Simulation summary

r²SCAN+rVV10 predicts that the tetragonal Mn$_2$Rb$_3$Br$_7$(100) surface (space group I4/mmm, No. 139) (7.9 Å thick layer) (remark: not the ground state) has an ionization energy of 4.7 eV. SOGGA11 predicts that trigonal ordered BaAl$_{1.5}$Ga$_{0.5}$O$_4$ (space group P3, No. 143) (remark: doubtful: the cell and its end members may not have kept one structure) has an energy of mixing from BaAl2O4 and BaGa2O4 in the P6322 structure of 2.334 meV/atom. r2SCAN predicts that Cs2K2NiO4 (space group Cm) has a largest spin moment on one atom of 0.951 μB and an energy of mixing from Cs4NiO4 and K4NiO4 in the C2/m structure of 29.86 meV/atom. HSE06 gives $\mathrm{Sn_{Al}}$ in orthorhombic AlZn$_2$Ag$_4$ (space group Cmmm, No. 65) (site fraction 1/4) (remark: doubtful) a substitution energy of 0.3 eV. PBEsol gives the tetragonal CoIrCaSi$_2$(100) surface (space group I-4m2, No. 119) (5.9 Å thick layer) a mean distance to the nearest neighbour of 2.438 Å, a distance between the film's outermost nuclei of 4.181 Å and a shortest distance between two atoms of 2.249 Å. BEEF-vdW gives a (010) film of Pb$_2$FeLiO$_6$ (thickness ≈ 8 Å, indices referred to the ordered cell, Zr substituted for the outermost Pb) a magnetic moment of 0.3 μB per atom. HSE06 predicts that a neutral Ga vacancy in RhCoZnGa (space group F-43m) (32-atom cell, from the pure elements) (remark: doubtful: it includes the strain energy of another functional's geometry) has a formation energy of 4.2 eV. HSE06 gives monoclinic ordered CdGeAs$_{0.5}$P$_{1.5}$ (space group C2, No. 5) a median energy of the optical transitions of 4.396 eV. HISS gives the (11-20) surface of GaAl3N2P2 (space group P3m1) (3.5 Å film) (remark: doubtful: it includes the strain energy of another functional's geometry) a surface energy of 0.4 J/m². PET-OMAD-S (machine-learned potential) predicts that tetragonal WTa$_8$ (space group I4/mmm, No. 139) (remark: without LO-TO splitting) has a highest zone-center phonon of 147 cm⁻¹. PBEsol predicts that triclinic YNa$_2$KBr$_3$Cl$_3$ (space group P1, No. 1) has a formation energy of -2.0 eV per atom. HSE06 predicts that neutral $\mathrm{V_{Ta}}$ in tetragonal TaZrSi (space group P4/nmm, No. 129) (24-atom host supercell, chemical potentials taken from the elemental phases) (remark: doubtful: it includes the strain energy of another functional's geometry) has a formation energy of 2.5 eV.